DFT results

harmonic transition-state theory on optB88-vdW//rev-vdW-DF2 predicts that the reaction H2O* + O* → 2 OH* on Mo(110) precovered with 10.7 O per nm² (1.12 nm² cell) (remark: the same calculation in rev-vdW-DF2 missed its lab check on clean surfaces' barriers; the layer rearranges into a lower form than its reference; the layer has a lower arrangement that the search missed) has a 200 °C forward rate constant per site at unit coverages, log10(k/s⁻¹) of 9.0, a 300 °C forward rate constant per site at unit coverages, log10(k/s⁻¹) of 9.6 and a 400 °C forward rate constant per site at unit coverages, log10(k/s⁻¹) of 10.0. harmonic transition-state theory on optB88-vdW//rev-vdW-DF2 predicts that the reaction Ru(C2H5)Cp(CO)2* → Ru(C2H5)Cp(CO)* + CO* on Ru(0001) precovered with 1.3 (Cp) per nm² (1.59 nm² cell) (remark: the same calculation in rev-vdW-DF2 missed its lab check on clean surfaces' barriers; may be too fast, as any rise to the separated fragments isn't counted) has a log₁₀ of the forward rate constant k$_{f}$ (s⁻¹) at 200 °C of 12.9, a log₁₀ of the forward rate constant k$_{f}$ (s⁻¹) at 300 °C of 12.9, a log₁₀ of the forward rate constant k$_{f}$ (s⁻¹) at 400 °C of 12.9 and a log₁₀ of the reaction probability per gas-surface collision at 300 °C, without blocking by the layer of 0.0.